{"compound": "bare Cu2O(111)", "system": "surface Cu atom (bonded to O, and to C of the adsorbate; 0.5 Å below the adsorbate-free surface's top heavy atom) beside intact adsorbed hexafluoroacetylacetone (enol), coverage 0.81 per nm²", "method": "PBEsol ΔSCF on r2SCAN+rVV10 geometries", "remark": "its lab check passed, but had no case like this; another termination may be more stable; the surface is metastable, as it has a lower form; includes a rearrangement of the slab; at best metastable, as a reacted form is lower; less sure for a transition metal in a compound", "core-level Cu 2p3/2 binding-energy shift (relative to the substrate's own line) [eV]": 0.43}